Simulation summary

- aqueous [Al(CH4N2O)(H2O)5]³⁺, octahedral, singlet, ligand bound by 1 carbonyl O; ligand, in any protonation state: urea: ωB97M-V/SMD//B3LYP-D4 with no outer waters Al IAO atomic charge 1.55 e, intrinsic atomic orbital charge on the urea ligand 0.29 e, mean IAO fragment charge per aquo ligand 0.23 e, charge of the most positive hydrogen atom in the intrinsic atomic orbital basis 0.460 e
- [Al(C10H12N2O8)]− in water, distorted octahedral, singlet, ligand bound by 2 amine N and 4 carboxyl O; ligand, in any protonation state: ethylenediaminetetraacetate: ωB97M-V/SMD//B3LYP-D4 with no outer waters Al IAO atomic charge 1.37 e, intrinsic atomic orbital charge on the ethylenediaminetetraacetate ligand -2.37 e
- monocation [Al(C5H7O2)2(H2O)2]⁺ in water solution, octahedral, singlet, ligand bound by 4 carbonyl O; ligand, in any protonation state: acetylacetonate: ωB97M-V/SMD//B3LYP-D4 with no outer waters Al IAO atomic charge 1.45 e, mean intrinsic atomic orbital charge per acetylacetonate ligand -0.43 e, mean IAO fragment charge per aquo ligand 0.20 e, charge of the most positive hydrogen atom in the intrinsic atomic orbital basis 0.447 e
- monocation [AlCl2(H2O)4]⁺ in water solution, octahedral, S = 0: ωB97M-V/SMD//B3LYP-D4 with no outer waters (remark: a structure keeps a stray imaginary mode) Al IAO atomic charge 1.24 e, IAO charge per coordinated Cl (avg.) -0.54 e, mean IAO fragment charge per aquo ligand 0.21 e, charge of the most positive hydrogen atom in the intrinsic atomic orbital basis 0.451 e
- monocation [Al(C2H3O2)(OH)(H2O)4]⁺ in water solution, octahedral, singlet, ligand bound by 1 carboxyl O; ligand, in any protonation state: acetate: ωB97M-V/SMD//B3LYP-D4 with no outer waters Al IAO atomic charge 1.49 e, intrinsic atomic orbital charge on the acetate ligand -0.58 e, mean IAO fragment charge per aquo ligand 0.18 e, IAO charge on the hydroxide ligand -0.62 e, charge of the most positive hydrogen atom in the intrinsic atomic orbital basis 0.446 e
- monocation [Al(C4H5NO4)(H2O)3]⁺ in water solution, octahedral, singlet, ligand bound by 1 amine N and 2 carboxyl O; ligand, in any protonation state: L-aspartate: ωB97M-V/SMD//B3LYP-D4 with no outer waters Al IAO atomic charge 1.49 e, intrinsic atomic orbital charge on the L-aspartate ligand -1.15 e, mean IAO fragment charge per aquo ligand 0.22 e, charge of the most positive hydrogen atom in the intrinsic atomic orbital basis 0.455 e
- monocation [Al(NO3)(OH)(H2O)4]⁺ in water solution, octahedral, singlet, ligand bound by 1 O; ligand, in any protonation state: nitrate: ωB97M-V/SMD//B3LYP-D4 with no outer waters Al IAO atomic charge 1.50 e, IAO-derived net charge of bound NO3 -0.67 e, mean IAO fragment charge per aquo ligand 0.20 e, IAO charge on the hydroxide ligand -0.62 e, charge of the most positive hydrogen atom in the intrinsic atomic orbital basis 0.452 e
- [Al(OH)4]− in water, tetrahedral shape, 2S + 1 = 1: ωB97M-V/SMD//B3LYP-D4 with no outer waters Al IAO atomic charge 1.50 e, IAO group charge averaged over the hydroxide ligands -0.63 e, charge of the most positive hydrogen atom in the intrinsic atomic orbital basis 0.388 e
- [Al(NH2OH)(H2O)5]³⁺(aq), octahedral, singlet, ligand bound by 1 O on N, protonated at amine N; ligand, in any protonation state: hydroxylamine: ωB97M-V/SMD//B3LYP-D4 with no outer waters Al IAO atomic charge 1.55 e, IAO-derived net charge of bound NH2OH 0.30 e, mean IAO fragment charge per aquo ligand 0.23 e, charge of the most positive hydrogen atom in the intrinsic atomic orbital basis 0.461 e
- [Al(C2O4)3]³⁻ anion in water, octahedral, singlet, ligand bound by 6 carboxyl O; ligand, in any protonation state: oxalate: ωB97M-V/SMD//B3LYP-D4 with no outer waters Al IAO atomic charge 1.43 e, mean intrinsic atomic orbital charge per oxalate ligand -1.48 e
- [Al(C3H2O4)2(H2O)2]− in water, octahedral, singlet, ligand bound by 4 carboxyl O; ligand, in any protonation state: malonate: ωB97M-V/SMD//B3LYP-D4 with no outer waters Al IAO atomic charge 1.43 e, mean intrinsic atomic orbital charge per malonate ligand -1.41 e, mean IAO fragment charge per aquo ligand 0.20 e, charge of the most positive hydrogen atom in the intrinsic atomic orbital basis 0.444 e
- aqueous [Al(C2H3O2)(H2O)5]²⁺, octahedral, singlet, ligand bound by 1 carboxyl O; ligand, in any protonation state: acetate: ωB97M-V/SMD//B3LYP-D4 with no outer waters Al IAO atomic charge 1.54 e, intrinsic atomic orbital charge on the acetate ligand -0.56 e, mean IAO fragment charge per aquo ligand 0.20 e, charge of the most positive hydrogen atom in the intrinsic atomic orbital basis 0.458 e
- aqueous [Al(C2HO4)(H2O)4]²⁺ ion, octahedral, singlet, ligand bound by 2 carboxyl O, protonated at carboxyl O; ligand, in any protonation state: oxalate: ωB97M-V/SMD//B3LYP-D4 with no outer waters Al IAO atomic charge 1.56 e, intrinsic atomic orbital charge on the oxalate ligand -0.49 e, mean IAO fragment charge per aquo ligand 0.23 e, charge of the most positive hydrogen atom in the intrinsic atomic orbital basis 0.464 e
- monocation [Al(C6H6O7)(H2O)3]⁺ in water solution, octahedral, singlet, ligand bound by 1 alcohol OH and 2 carboxyl O, protonated at carboxyl O and coordinated alcohol O; ligand, in any protonation state: citrate: ωB97M-V/SMD//B3LYP-D4 with no outer waters Al IAO atomic charge 1.50 e, intrinsic atomic orbital charge on the citrate ligand -1.17 e, mean IAO fragment charge per aquo ligand 0.22 e, charge of the most positive hydrogen atom in the intrinsic atomic orbital basis 0.459 e